At the DFT-r2SCAN level, Cd₂O₇Os₂ (Fd-3m) shows a Cd RMS displacement per axis at 298 K of 0.089 Å, an Os RMS displacement per axis at 298 K of 0.051 Å and an O RMS displacement per axis at 298 K of 0.087 Å. At the r²SCAN+rVV10 and r²SCAN level, Ga₂S₂Te₂Zn (P1) (remark: signs depend on the cell's orientation) shows a piezoelectric charge coefficient d21 of -0.5 pC/N, a piezoelectric charge coefficient d22 of 0.6 pC/N, a piezoelectric charge coefficient d23 of 0.0 pC/N, a piezoelectric charge coefficient d24 of -0.7 pC/N, a piezoelectric charge coefficient d25 of -1.9 pC/N and a piezoelectric charge coefficient d26 of 1.1 pC/N. According to r²SCAN + SOC, Cd₂SeTe (I-42d) (remark: The undoped crystal's own electrons and holes change the coefficient by 10 μV/K or more up to 10¹⁸ per cm³ at 900 K, and the second set's often at heavier doping and lower temperature too. Those values hang on the gap, and on giving electrons and holes the same relaxation time. r2SCAN usually makes a gap too narrow. HSE06 gives these bands a gap of 1.27 eV) has a Seebeck coefficient along a at zero doping and T = 600 K of -576 μV K⁻¹, a Seebeck coefficient along a at zero doping and T = 900 K of -383 μV K⁻¹, an intrinsic Scc(600 K) of -568 μV K⁻¹ and an intrinsic Scc(900 K) of -376 μV K⁻¹. At the DFT-r2SCAN level, AgLa₂OP₂ (C2/m) (at 300 K) shows a frequency at which the normalised accumulated lattice thermal conductivity reaches 50% of 42 cm-1 and a frequency at which the normalised accumulated lattice thermal conductivity reaches 90% of 134 cm-1.